DFT results

Compound, Symmetry, Case, Theory, Remark, Result
Y8Si3PTe4, R-3m, -, v2-sregTM, -, D(E) averaged from about 0.4 eV below to about 0.4 eV above EF 0.217 states/eV per atom
Ba2PtZn3Ga4, "P-4m2, tetragonal", "platinum-site aluminum (AlPt), substituted fraction x = 1/4", PBEsol, -, D(E) averaged from about 0.4 eV below to about 0.4 eV above EF 0.484 states/eV per atom
La2Au4ZnGa3, "C222, orthorhombic", -, HSEsol, -, D(E) averaged from about 0.4 eV below to about 0.4 eV above EF 0.454 states/eV per atom
ThCr2Si2-type LaCo2Si2, "I4/mmm, tetragonal", -, PBEsol, -, D(E) averaged from about 0.4 eV below to about 0.4 eV above EF 0.788 states/eV per atom
HfNi2B2, "I4/mmm, tetragonal", "hafnium-site titanium (TiHf), substituted fraction x = 1/5", r2SCAN+SOC, -, D(E) averaged from about 0.4 eV below to about 0.4 eV above EF 0.518 states/eV per atom
Hf2NiAl3, "P6_3/mmc, hexagonal", "hafnium-site molybdenum (MoHf), substituted fraction x = 1/12", r2SCAN+rVV10, -, D(E) averaged from about 0.4 eV below to about 0.4 eV above EF 0.715 states/eV per atom
Ba2Mg3Al, R-3m, -, HSE03, -, D(E) averaged from about 0.4 eV below to about 0.4 eV above EF 0.710 states/eV per atom
Y3RhSi3, P-1, "Ag substituting for Rh, 1 in 4", optB88-vdW, -, D(E) averaged from about 0.4 eV below to about 0.4 eV above EF 0.589 states/eV per atom
Y2Zn3Ge, "Fmmm, orthorhombic", "neutral missing germanium atom (VGe), 36 atoms per supercell", r2SCAN+rVV10, -, D(E) averaged from about 0.4 eV below to about 0.4 eV above EF 0.533 states/eV per atom
D019 Ni3Sn, -, "tin-site zinc (ZnSn), substituted fraction x = 1/6", HSE06, "doubtful: the average over energy may be far from the value at the Fermi level itself, and can even change the other way", D(E) averaged from about 0.4 eV below to about 0.4 eV above EF 0.460 states/eV per atom
NbW3S2Se6, "Imm2, orthorhombic", -, BEEF-vdW, -, D(E) averaged from about 0.4 eV below to about 0.4 eV above EF 0.355 states/eV per atom
C15 NbCo2, "Fd-3m, cubic", "niobium-site lead (PbNb), substituted fraction x = 1/8", r2SCAN, -, D(E) averaged from about 0.4 eV below to about 0.4 eV above EF 1.379 states/eV per atom
NbSe2, "P6_3/mmc, hexagonal", "niobium-site lithium (LiNb) (site 1 of 2), substituted fraction x = 1/12", HSE06+D3(BJ), -, D(E) averaged from about 0.4 eV below to about 0.4 eV above EF 0.489 states/eV per atom
Sc3Rh2In3, P-62m, -, OFR2, -, D(E) averaged from about 0.4 eV below to about 0.4 eV above EF 0.621 states/eV per atom
YGa5Al, P4/mmm, "Ca substituting for Y, 25% Ca", PBEsol, -, D(E) averaged from about 0.4 eV below to about 0.4 eV above EF 0.369 states/eV per atom
Ag12GaSn3, "P4/mmm, tetragonal", "neutral missing silver atom (VAg) (site 5 of 5), 32 atoms per supercell", r2SCAN+SOC, -, D(E) averaged from about 0.4 eV below to about 0.4 eV above EF 0.316 states/eV per atom
TiPdGe, "P-62m, hexagonal", "palladium-site niobium (NbPd), 5.56% Nb doping", r2SCAN, -, D(E) averaged from about 0.4 eV below to about 0.4 eV above EF 0.564 states/eV per atom
Ir3Si, "I4/mcm, tetragonal", "iridium-site cadmium (CdIr) (12-fold site), 16.7% Cd doping", PBEsol, -, D(E) averaged from about 0.4 eV below to about 0.4 eV above EF 0.472 states/eV per atom
HfAuIn, "I4/mmm, tetragonal", "neutral indium on the hafnium site (InHf), 30 atoms per supercell", PBEsol, -, D(E) averaged from about 0.4 eV below to about 0.4 eV above EF 0.388 states/eV per atom
PdNi2Ge4, "R-3m, rhombohedral", "neutral missing germanium atom (VGe) (6-fold site), 28 atoms per supercell", HSE06, -, D(E) averaged from about 0.4 eV below to about 0.4 eV above EF 0.288 states/eV per atom
Sr2Ag3GaAl4, P-4m2, "neutral Ga interstitial, 30-atom cell", PBEsol, -, D(E) averaged from about 0.4 eV below to about 0.4 eV above EF 0.408 states/eV per atom
Ba2Pt5Ga4, Fmmm, "neutral Ba vacancy, 33-atom cell", r2SCAN+SOC, -, D(E) averaged from about 0.4 eV below to about 0.4 eV above EF 0.348 states/eV per atom
VSe2, "C2/m, monoclinic", -, LDA, -, D(E) averaged from about 0.4 eV below to about 0.4 eV above EF 0.653 states/eV per atom
Ti16Cu2Ag9, "Fmm2, orthorhombic", dopant pair: middle, HSE06, -, D(E) averaged from about 0.4 eV below to about 0.4 eV above EF 0.478 states/eV per atom
θ-TaN, "P-6m2, hexagonal", "tantalum-site molybdenum (MoTa), substituted fraction x = 1/18", r2SCAN, -, D(E) averaged from about 0.4 eV below to about 0.4 eV above EF 0.078 states/eV per atom
MgHf2C, "R3m, rhombohedral", -, HISS, -, D(E) averaged from about 0.4 eV below to about 0.4 eV above EF 0.433 states/eV per atom
Ba4La3YTe8, "R-3m, rhombohedral", "neutral interstitial lanthanum (La(i)), 32 atoms per supercell", r2SCAN+rVV10, -, D(E) averaged from about 0.4 eV below to about 0.4 eV above EF 0.530 states/eV per atom
CoO2, -, "cobalt-site ruthenium (RuCo) in a sheet, substituted fraction x = 1/12", r2SCAN+rVV10, -, D(E) averaged from about 0.4 eV below to about 0.4 eV above EF 0.365 states/eV per atom; spin polarization near the Fermi level -86.71 %; total spin magnetic moment of the cell 13 μ_B; largest local spin magnetic moment μ_spin 1.720 μ_B
Ga3BN2As2, "P1, triclinic", -, WC, "doubtful: the average over energy may be far from the value at the Fermi level itself, and can even change the other way", D(E) averaged from about 0.4 eV below to about 0.4 eV above EF 0.062 states/eV per atom
Cu4AlInS6, "Cm, monoclinic", -, r2SCAN, -, D(E) averaged from about 0.4 eV below to about 0.4 eV above EF 0.523 states/eV per atom; energy relative to the composition-weighted average of Cu2AlS3 and Cu2InS3 in their Imm2 forms 4.604 meV/atom
Ti3GaO, "Cmcm, orthorhombic", -, PBEsol, -, D(E) averaged from about 0.4 eV below to about 0.4 eV above EF 0.661 states/eV per atom
FeSi2, "P4/mmm, tetragonal", "iron-site rhenium (ReFe), substituted fraction x = 1/8", r2SCAN, -, D(E) averaged from about 0.4 eV below to about 0.4 eV above EF 0.282 states/eV per atom